Simulation summary

Formula & Space group & Case & Functional & Remark & G_ball/W (ΔEF = -0.2 eV) [G₀/nm] & G_ball/W (ΔEF = -0.1 eV) [G₀/nm] & G_ball/W (ΔEF = +0.1 eV) [G₀/nm] & G_ball/W (ΔEF = +0.2 eV) [G₀/nm] \\
\hline
cubic Al & Fm-3m & suspended (111)-oriented film, 0.69 nm in thickness,, 3-atomic-layer slab, ordered F adsorption on the top side at a coverage of 7.3 × 10¹⁴ atoms/cm², conduction along [10-1] at 300 K & PBEsol on rescaled r²SCAN geometries & not checked against measurements; partly reconstructed from the ideal cut & 13.1 & 13.5 & 14.0 & 14.3 \\